Compound, Space group, System, Theory, Remark, Effective mass of electrons [m_0]
Ge4TeSe3, -, sheet, revPBE, doubtful, 0.25
monoclinic AsP2N5, #8, -, optB88-vdW, doubtful, 0.88
monoclinic As4P3Br3, #8, -, LDA, -, 0.29
monoclinic YBi2SbS6, #8, -, PBE+D3(BJ), -, 0.32
AuAlSe2, Pmn21, -, PBEsol+D3(BJ), doubtful: the gap is so narrow that the bands may be inverted, 0.26
MgZn7S8, P3m1, -, PBE, -, 0.18
TaNb3O10, P1, -, r2SCAN, -, 1.41
trigonal KRb2AgCr2O8, #164, -, vdW-DF-cx, doubtful, 5.09
hexagonal Sb2Ge3O9, #176, -, r2SCAN+D3(BJ), -, 1.05
HfZrTiSiO8, Imm2, -, PBE, -, 1.34
Cu4InGaAl2O8, P2/m, -, r2SCAN, -, 0.54
tetragonal Zn2SiGeP4, #82, -, TASK, -, 0.46
monoclinic H4MgCdO4, #12, "freestanding sheet, 2-layer-thick film", PBE+D3(BJ), -, 0.45
trigonal SrBiSbO6, #149, -, r2SCAN, -, 0.47
SnSSe, P3m1, -, LAK, -, 0.35
Ti2SnSiO8, I-4m2, -, PBE, doubtful, 1.22